First-principles data

At the HSE06+D3(BJ)//r²SCAN+rVV10 level, a 4-atom copper cluster supported on hydroxylated α-Al2O3(0001) bearing 15.3 bridging OH per square nanometre (lowest-energy structure found, unreacted with the surface) (remark: the same calculation in r2SCAN+rVV10 missed its lab check) shows an E_b = [n E_adatom/slab − E_cluster/slab − (n − 1) E_slab]/n of 1.08 eV, an average energy per atom needed to remove all atoms of the cluster from the surface to vacuum as free atoms of 1.89 eV and an E_2 + E_2 − E_N (adsorbed clusters, N the total number of atoms) of 0.85 eV.
At the PBEsol level, a 5-atom Au cluster on Ru(0001), with a full layer of H in fcc hollows (lowest-energy structure found, unreacted with the surface) (remark: the same calculation in r2SCAN+rVV10 missed its lab check; rests on an intact structure that is metastable against reacting with the surface) shows an E_b = [n E_adatom/slab − E_cluster/slab − (n − 1) E_slab]/n of 0.64 eV, a binding energy of one atom to the rest of the adsorbed cluster, relative to an isolated adatom (positive if bound) of 0.57 eV, an excess energy per atom relative to the bulk metal of 0.82 eV, an average energy per atom needed to remove all atoms of the cluster from the surface to vacuum as free atoms of 2.91 eV and an E_3 + E_2 − E_N (adsorbed clusters, N the total number of atoms) of 1.40 eV.